- CaFeVO₅ (C2/c): r2SCAN+U average volume per atom 12 Å³/atom